Calculated properties

Q: What does r²SCAN on HSE06 geometries give for chlorine replacing carbon paired with vanadium replacing silicon in 4H-silicon carbide (4H, charge +2, spin 1, on quasi-cubic C and Si sites, C3v symmetry)?
A: The total carbon spin population is 0.10 electrons, the total chlorine spin population is 0.04 electrons, the total silicon spin population is 0.14 electrons and the total vanadium spin population is 1.72 electrons.

Task: estimate the DD-PBE0 on HSE06 geometries result for a carbon–carbon defect pair (CP–CP) in indium phosphide (spin-1/2 center with charge +1, near-Cs symmetry) (remark: this charge is never the stable one).
Answer: total carbon spin population 0.00 electrons, total indium spin population 0.59 electrons and total phosphorus spin population 0.41 electrons

Q: What does HSE06 give for a substitutional ruthenium dopant (RuC) in carbon (Fd3̄m) (-1 charge state, S = 1/2, near-C3v symmetry)?
A: The total carbon spin population is 0.68 electrons and the total ruthenium spin population is 0.32 electrons.

Task: estimate the DD-PBE0 on HSE06 geometries result for a carbon–nitrogen defect pair (CGe–NGe) in germanium (defect charge -2, spin quantum number S = 1/2, quasi-C1 symmetry, lattice fixed at experiment) (remark: probably depends on the cell's size).
Answer: total carbon spin population 0.00 electrons, total germanium spin population 1.00 electrons and total nitrogen spin population 0.00 electrons

Q: What does r²SCAN on HSE06 geometries give for a carbon–tungsten defect pair (CO–WHf) in m-hafnium oxide (defect charge +1, S = 1/2, O position (4 × Hf, d_avg = 2.20 Å), ~C1 point symmetry) (remark: this charge is never the stable one)?
A: The total carbon spin population is 0.66 electrons, the total hafnium spin population is 0.08 electrons, the total oxygen spin population is 0.27 electrons and the total tungsten spin population is -0.01 electrons.

Q: What does r²SCAN on HSE06 geometries give for a carbon–magnesium defect pair (CO–MgZr) in monoclinic zirconia (P2₁/c) (0 charge state, total spin 1, O site with 3 bonds to Zr averaging 2.09 Å, approximate point group C1)?
A: The total carbon spin population is 1.18 electrons, the total magnesium spin population is 0.02 electrons, the total oxygen spin population is 0.52 electrons and the total zirconium spin population is 0.28 electrons.